Calculated properties

crystal & symmetry & system & functional & remark & result \\
\hline
Sr3NF3 & P21/m & on the lattice of Ba3NF3 & DFT (r2SCAN) & without LO-TO splitting & ω$_{max}$(Γ) 394 cm-1 \\
spinel MgGa2O4 & Fd-3m & - & DFT (r2SCAN) & - & volume 10.4 Å³/atom \\
MgSbS$_{2}$Br & C2/m & - & PET-OMat-S (machine-learned potential) & - & incompressibility 29 GPa \\
ordered InBr$_{0.75}$Cl$_{0.25}$ & Cm & - & DFT (PBEsol) & - & incompressibility 21 GPa \\
ScTiB$_{4}$ & Immm & - & hybrid DFT (HSE06) & - & formation energy per atom -1.02 eV atom⁻¹ \\
Cd$_{4}$MgBeS$_{2}$Se$_{4}$ & Cm & - & DFT (PBEsol) & - & incompressibility 56 GPa \\
B$_{4}$PAs$_{2}$Sb & R3m & +1% equibiaxial strain in (11$\bar{2}$0) & hybrid DFT (HSE06) & - & computed minimum direct energy gap 2.378 eV; strain energy 3.117 meV/atom; mean biaxial stress (tension positive) 3.478 GPa \\
Sn$_{5}$SiAs$_{6}$ & Cm & - & r2SCAN+D3(BJ) & - & computed minimum direct energy gap 0.497 eV \\
Li$_{2}$CdSnTe$_{4}$ & I$\bar{4}$2m & - & r2SCANh & - & computed minimum direct energy gap 1.696 eV \\
MnReIr$_{10}$ & C2/m & - & revTPSS & doubtful: it includes the strain energy of another functional's geometry & formation energy per atom -0.11 eV atom⁻¹ \\
Zr$_{4}$CoAg & P4/mmm & - & hybrid DFT (HSE06) & - & formation energy per atom -0.22 eV atom⁻¹ \\
Sc$_{5}$TiW$_{2}$Zn$_{4}$ & I4mm & - & HSE12s & doubtful: the cell and its end members may not have kept one structure & Ti$_{3}$WZn$_{2}$–Sc$_{3}$WZn$_{2}$ mixing energy (P4/mmm endmembers as reference) -21.83 meV/atom \\
V2Te & P4/nmm & on the lattice of Ta2Te & rVV10 & doubtful: a control may not isolate what it is meant to, or may not be quite as described & lowest zone-centre optic mode frequency (negative when imaginary) -78.53 cm-1 \\
CaCuAl & I4/mmm & - & PET-OMat-S (machine-learned potential) & - & θ$_{D}$^el 338.0 K \\
NbN & Pm-3m & - & DFT (PBEsol) & - & lowest zone-centre optic mode frequency (negative when imaginary) 169.7 cm-1 \\
GaAlS$_{3}$ & Cmc2$_{1}$ & - & rVV10 & - & volume 20.2 Å³/atom \\
LiGaC & F$\bar{4}$3m & - & WC & - & effective mass of electrons 0.29 m_0 \\
ZrPtSSe$_{3}$ & P3m1 & +2.25% equibiaxial strain in (0001) & r2SCAN+D3(BJ) & - & volume 23.5 Å³/atom \\
ZrWB$_{4}$ & Immm & - & hybrid DFT (HSE06) & without LO-TO splitting & ω$_{max}$(Γ) 878 cm-1 \\
ordered KAuSe$_{1.5}$S$_{0.5}$ & Amm2 & - & DFT (r2SCAN) & - & formation energy per atom -0.71 eV atom⁻¹ \\
ordered Zn$_{0.5}$Cd$_{0.25}$Hg$_{0.25}$S$_{0.75}$Se$_{0.25}$ & Pm & +1.2% equibiaxial strain in (001) & evGW0@r2SCAN & - & computed E$_{gap}$ 1.61 eV \\
B2 RhAl & Pm-3m & -3% biaxial strain in the (110) plane & DFT (LDA) & - & electronic density of states near the Fermi level (within about 0.2 eV) 0.301 states/eV per atom; Fermi velocity averaged over the Fermi surface 5.236 10⁵ m/s; strain energy 33.95 meV/atom; mean biaxial stress (tension positive) -15.07 GPa \\
Tl$_{3}$AsSe$_{3}$ (thallium arsenic selenide) & R3m & under 0.5 GPa & DFT (r2SCAN) & - & lowest zone-centre optic mode frequency (negative when imaginary) 18.82 cm-1 \\
LaAuS$_{3}$ & P2$_{1}$/m & - & DFT (r2SCAN) & - & volume 25.2 Å³/atom \\